Relaxed structures from a DFT study of SiH4 adsorbed on Si-terminated MnP-type RhSi(011) (axes b < a < c) precovered with 10.1 F per nm²

They can include metastable forms and reference structures, such as a clean host or a free molecule. Learned potentials proposed many of the starting structures, and made any amorphous part.

A slab (F16H4Rh48Si49), relaxed in rev-vdW-DF2 with the first 48 atoms held:
117
Lattice="13.2151 0 0 -5.5688 11.9845 0 0 0 27.5" pbc="T T F"
Si 12.645 1.027 6
Si 5.431 1.414 6
Si 7.949 4.023 6
Si 0.735 4.41 6
Si 3.253 7.019 6
Si 9.255 7.406 6
Si -1.443 10.016 6
Si 4.559 10.403 6
Rh 10.353 0.718 6.726
Rh 1.421 2.201 6.726
Rh 5.657 3.714 6.726
Rh 9.94 5.197 6.726
Rh 0.961 6.71 6.726
Rh 5.244 8.194 6.726
Rh -3.735 9.707 6.726
Rh 0.548 11.19 6.726
Rh 3.475 0.243 6.992
Rh 7.711 1.756 6.992
Rh -1.221 3.239 6.992
Rh 3.015 4.752 6.992
Rh 7.298 6.235 6.992
Rh -1.681 7.748 6.992
Rh 2.602 9.231 6.992
Rh 6.838 10.744 6.992
Si 3.701 2.543 7.718
Si 9.702 2.93 7.718
Si -0.995 5.539 7.718
Si 5.006 5.926 7.718
Si 7.524 8.535 7.718
Si 0.31 8.922 7.718
Si 2.828 11.531 7.718
Si -4.386 11.918 7.718
Si 0.161 2.173 8.795
Si 6.162 2.559 8.795
Si 8.68 5.169 8.795
Si 1.466 5.556 8.795
Si 3.984 8.165 8.795
Si -3.23 8.552 8.795
Si -0.712 11.161 8.795
Si 5.289 11.548 8.795
Rh 6.848 0.35 9.521
Rh 11.084 1.863 9.521
Rh 2.152 3.346 9.521
Rh 6.388 4.859 9.521
Rh -2.544 6.343 9.521
Rh 1.692 7.856 9.521
Rh 5.975 9.339 9.521
Rh -3.004 10.852 9.521
Rh 4.228 1.391 9.736
Rh -0.484 4.373 9.749
Rh 8.053 7.374 9.712
Rh -0.964 8.9 9.74
Rh 3.358 10.373 9.734
Rh 8.453 2.935 9.765
Rh 3.73 5.898 9.762
Rh 7.59 11.939 9.795
Si 9.127 0.703 10.478
Si 1.971 1.105 10.504
Si 10.454 4.103 10.516
Si -0.259 6.696 10.496
Si 5.751 7.077 10.451
Si 8.247 9.689 10.515
Si 1.062 10.08 10.494
Si 4.433 3.707 10.551
Si 11.674 0.743 11.643
Si 0.839 3.409 11.626
Si 6.921 3.717 11.591
Si -2.408 9.744 11.627
Si 5.505 0.556 11.676
Si 9.445 6.366 11.651
Si 2.277 6.712 11.7
Si 4.716 9.41 11.7
Rh 11.77 3.041 12.145
Rh 3.212 0.01 12.202
Rh 7.65 1.454 12.199
Rh 2.829 4.415 12.199
Rh 7.114 6.128 12.174
Rh 2.369 9.02 12.168
Rh 6.754 10.419 12.224
Rh -1.741 7.512 12.258
Rh 0.695 1.17 12.399
Rh 9.095 4.042 12.407
Rh 4.574 7.177 12.404
Rh 0.321 5.727 12.477
Rh 8.842 8.605 12.476
Rh -0.145 10.192 12.457
Rh 4.19 11.73 12.456
Rh 5.041 2.855 12.599
Si 0.461 8.01 13.318
Si 6.592 8.211 13.326
Si 9.494 1.821 13.737
Si -3.752 10.641 13.692
Si 1.396 11.611 13.682
Si 5.878 4.845 13.766
F 11.024 2.378 14.197
Si 2.551 3.429 14.3
F 9.889 5.204 14.326
Si -2.101 6.325 14.266
F 1.398 2.23 14.375
F 2.605 10.796 14.444
F -5.022 11.38 14.438
F -0.894 5.334 14.734
F 4.744 5.565 14.688
F 3.827 2.552 14.833
F 6.144 0.209 14.934
F 6.865 4.255 14.895
F 0.647 7.948 14.915
F 6.429 8.352 14.921
F -2.873 10.201 14.963
F 8.912 1.716 15.228
F 2.134 4.354 15.525
F -2.43 7.228 15.532
H 2.703 11.59 17.645
H 10.392 0.78 17.834
Si 9.077 0.53 18.492
H 8.351 1.819 18.657
H 3.738 11.894 19.826

A slab (F16Rh48Si48), relaxed in rev-vdW-DF2 with the first 48 atoms held:
112
Lattice="13.2151 0 0 -5.5688 11.9845 0 0 0 25" pbc="T T F"
Si 12.645 1.027 6
Si 5.431 1.414 6
Si 7.949 4.023 6
Si 0.735 4.41 6
Si 3.253 7.019 6
Si 9.255 7.406 6
Si -1.443 10.016 6
Si 4.559 10.403 6
Rh 10.353 0.718 6.726
Rh 1.421 2.201 6.726
Rh 5.657 3.714 6.726
Rh 9.94 5.197 6.726
Rh 0.961 6.71 6.726
Rh 5.244 8.194 6.726
Rh -3.735 9.707 6.726
Rh 0.548 11.19 6.726
Rh 3.475 0.243 6.992
Rh 7.711 1.756 6.992
Rh -1.221 3.239 6.992
Rh 3.015 4.752 6.992
Rh 7.298 6.235 6.992
Rh -1.681 7.748 6.992
Rh 2.602 9.231 6.992
Rh 6.838 10.744 6.992
Si 3.701 2.543 7.718
Si 9.702 2.93 7.718
Si -0.995 5.539 7.718
Si 5.006 5.926 7.718
Si 7.524 8.535 7.718
Si 0.31 8.922 7.718
Si 2.828 11.531 7.718
Si -4.386 11.918 7.718
Si 0.161 2.173 8.795
Si 6.162 2.559 8.795
Si 8.68 5.169 8.795
Si 1.466 5.556 8.795
Si 3.984 8.165 8.795
Si -3.23 8.552 8.795
Si -0.712 11.161 8.795
Si 5.289 11.548 8.795
Rh 6.848 0.35 9.521
Rh 11.084 1.863 9.521
Rh 2.152 3.346 9.521
Rh 6.388 4.859 9.521
Rh -2.544 6.343 9.521
Rh 1.692 7.856 9.521
Rh 5.975 9.339 9.521
Rh -3.004 10.852 9.521
Rh 4.227 1.391 9.714
Rh 8.419 2.905 9.728
Rh -0.463 4.392 9.729
Rh 8.035 7.371 9.739
Rh 3.351 10.363 9.743
Rh 7.548 11.887 9.74
Rh 3.761 5.942 9.755
Rh -0.944 8.934 9.809
Si 1.922 1.075 10.438
Si 10.458 4.08 10.445
Si 9.118 0.703 10.482
Si 4.433 3.696 10.478
Si -0.253 6.712 10.521
Si 5.76 7.104 10.518
Si 8.253 9.688 10.506
Si 1.086 10.094 10.473
Si 5.593 0.436 11.626
Si 6.943 3.759 11.63
Si 9.369 6.5 11.625
Si 2.229 6.728 11.646
Si 11.61 0.719 11.666
Si 0.889 3.46 11.691
Si 4.676 9.408 11.666
Si -2.444 9.718 11.673
Rh 11.756 3.023 12.139
Rh 7.113 6.039 12.138
Rh 2.367 9.015 12.137
Rh 3.249 0.185 12.168
Rh 7.647 1.536 12.245
Rh 3 4.487 12.17
Rh -1.713 7.384 12.304
Rh -0.233 10.196 12.336
Rh 6.76 10.473 12.257
Rh 0.652 1.145 12.375
Rh 9.235 4.165 12.385
Rh 0.367 5.644 12.445
Rh 4.432 7.03 12.419
Rh 5.001 2.654 12.493
Rh 8.861 8.726 12.493
Rh 4.124 11.694 12.457
Si 9.835 2.003 13.286
Si 2.662 2.279 13.262
Si -4.215 11.019 13.288
Si 4.856 4.813 13.7
Si -2.435 5.499 13.658
F 6.401 5.302 14.178
F 0.939 8.452 14.224
Si 7.272 0.411 14.265
F -1.23 4.598 14.335
Si -0.638 7.959 14.327
F 5.184 8.18 14.322
Si 6.409 9.312 14.264
F 0.437 11.329 14.319
F 7.621 8.339 14.748
F 2.872 11.365 14.744
F 10.055 1.963 14.88
F 2.482 2.382 14.854
F 9.956 5.986 14.95
F -4.064 11.008 14.889
F -1.364 9.23 14.989
F 4.226 4.801 15.174
F 6.98 1.343 15.523
F -0.528 6.899 15.516
F 6.056 10.223 15.521
